Q: What does transition-state theory on ωB97M-V//r2SCAN+rVV10 with a CCSD(T) cluster correction give for the ligand transfer F* + HBr → Br* + HF, which hands Br to a top Si atom (originally bonded to 3 N and 1 F) on β-Si3N4(0001) with 6.0 F and 6.0 NH per nm² (1.50 nm² cell) (remark: r2SCAN+rVV10 missed its lab check on barriers)?
A: The log10 of the rate of crossing the barrier in s⁻¹ (from the gas at 1 Torr, per free site, 150 °C) is -23.7, the log10 of the rate of crossing the barrier in s⁻¹ (from the gas at 1 Torr, per free site, 250 °C) is -18.7, the log10 of the rate of crossing the barrier in s⁻¹ (from the gas at 1 Torr, per free site, 350 °C) is -15.3, the log10 of the rate constant of crossing the barrier in s⁻¹ (from the adsorbed state, 150 °C) is -17.2, the log10 of the rate constant of crossing the barrier in s⁻¹ (from the adsorbed state, 250 °C) is -11.7 and the log10 of the rate constant of crossing the barrier in s⁻¹ (from the adsorbed state, 350 °C) is -8.0.